crystal & space group & method & remark & result \\
\hline
Hg2ZnTe3 & C2 & SevenNet-0+D3(BJ) (machine-learned potential) & doubtful: it relaxed to a cell whose proportions differ from the given one's by over 8% & G_H 6.51 GPa; polycrystalline Young's modulus (Hill) 17.76 GPa; ν (Hill average) 0.365; longitudinal sound speed in the polycrystalline material 1.944 km/s; transverse acoustic velocity v_T in polycrystalline form 0.897 km/s; θ_D^el 97.83 K \\
WMoSe4 & P-6m2 & PBE+D3(BJ) & - & ρ 8.324 g/cc; ⟨d_NN⟩ 2.532 Å; unit cell dimension a 3.279 Å; unit-cell edge length c 12.76 Å; ⟨d⟩ from the Se site to its 3 NNs 2.532 Å \\
FeMn2Ni & P4/mmm & LDA & - & lowest Γ-point phonon frequency excluding acoustic modes (imaginary reported as negative) -68.19 cm⁻¹ \\
Sc2YN3 & C2/m & PET-OMat-S (machine-learned potential) & - & volume per atom 13 Å3/atom \\